Calculated properties

| crystal | space group | functional | result |
|---|---|---|---|
| Y₂HfInN | P4/mmm, no. 123 | DFT (r2SCAN) | ρλ figure of merit along the worst transport axis 20.6 ×10⁻¹⁶ Ω m²; transport spin polarisation -13 % |
| GdNi₄B | P6/mmm, no. 191 | DFT (r2SCAN) | ρλ figure of merit along the worst transport axis 27.0 ×10⁻¹⁶ Ω m²; transport spin polarisation 1 % |
| MgAg2Zn9 | R-3m | DFT (r2SCAN) | ρλ figure of merit along the worst transport axis 24.6 ×10⁻¹⁶ Ω m² |
| Rh₂GaP | P2₁/c, no. 14 | DFT (r2SCAN) | ρλ figure of merit along the worst transport axis 31.2 ×10⁻¹⁶ Ω m² |